Cr migration by the vacancy mechanism in Ti3SiC2 (P63/mmc) (on Si's site, paired with a vacancy of Si) was studied in RPBE on r²SCAN geometries, where its m_Cr, lowest-energy state equals 2.48 μB.
Within r²SCAN + T-matrix, interstitial Fe in C (Fd-3m) (charge +2) (remark: not checked against measurements) is found to have a lowest phonon resonance frequency (sharp or broad resonance) in the scattering phase shifts of 6.2 THz.
Within binary-encounter-Bethe (BEB) theory on Hartree-Fock orbitals with an ωB97M-V threshold, gaseous PtBr2 (name: platinum dibromide) (remark: not checked against measurements) is found to have a total ionisation cross section σ_ion for 12 eV electrons of 0.249 Å².
Within ωB97M-V with measured sublimation enthalpies and rev-vdW-DF2's formation energy of the solid, the reaction Ti(C6H6)2(g) + 3 AlH3(N(CH3)3)(g) → Al3Ti(s) + C6H6(g) + 3 N(CH3)3(g) + CH3CH2CH3(g) + 5/4 C2H4(g) + 1/2 CH4(g) (remark: this method missed its lab check) is found to have a ΔHr at 298 K of -3.70 eV.
Within ωB97M-V/C-PCM//B3LYP-D4, the aqueous cleavage of the Si-O bond of Si(OH)2-O in the ring Si(OH)2O(Si(OH)2O)2 (a cluster model of strained SiO2) by water (helped by H3PO4) (3 further explicit waters, etchant at 1 mol/L, associative path) (remark: this method missed its lab check) is found to have a Gibbs free energy of association of the separated reactants into the reactant complex at 25 °C of 4.5 kJ mol⁻¹ and a relative free energy of the product complex (PC) at 25 °C, with the sum of the isolated reactants set to zero of 22.0 kJ mol⁻¹.
A suspended (0001)-oriented film, 0.65 nm in thickness, of Os (No. 194) (3 atomic layers, with 7.7 Cl atoms/nm² adsorbed in an ordered layer on the top face) was studied in PBEsol on rescaled r²SCAN geometries, where its Fermi-level DOS normalized per conductor atom equals 0.680 states/(eV atom).
Within G0W0@ωB97X-D3(BJ)//ωB97X-D3(BJ), gaseous AlMeBr2 (name: dibromo(methyl)aluminium) (remark: not checked against measurements) is found to have an IE of occupied level 2, numbered from the top with degenerate levels merged of 10.9 eV, an IE of occupied level 3, numbered from the top with degenerate levels merged of 11.1 eV, an IE of occupied level 4, numbered from the top with degenerate levels merged of 11.6 eV, an IE of occupied level 5, numbered from the top with degenerate levels merged of 12.1 eV, an IE of occupied level 6, numbered from the top with degenerate levels merged of 12.4 eV and an IE of occupied level 7, numbered from the top with degenerate levels merged of 14.6 eV.
Within HSE06 on r²SCAN geometries, In on Ga's site at the P core of the Lomer edge dislocation in GaP (F-43m) (Burgers vector 1/2⟨110⟩, line along ⟨110⟩, glide plane (001), core structure: 5/7 ring, one defect per 15.4 Å of line) (remark: the same calculation in r2SCAN missed its lab check in Si; the crystal between the cell's cores is strongly sheared) is found to have a defect–dislocation interaction energy at defect charge q = 0, with attraction counted as positive of 0.63 eV.